Computed values

crystal, symmetry, system, theory, remark, result
vanadium germanide (VGe), #198, using the RuGe cell parameters, DFT-r2SCAN, -, lowest optical phonon frequency at Γ (imaginary shown as negative) 121.1 cm^-1
InGa7Se6S2, #156, -, HSE06+D3(BJ), -, calculated band gap 1.77 eV
Au, Fm-3m, +1.5% biaxial strain in the (111) plane, DFT-r2SCAN, "doubtful: the k-mesh, or the interpolation on it, may be too coarse", ε⊥ (normal to the (111) plane) -2.237 %
Sr-Ag-Al-Ga compound SrAg3AlGa, #194, -, r2SCAN+SOC, -, formation energy -0.23 eV/atom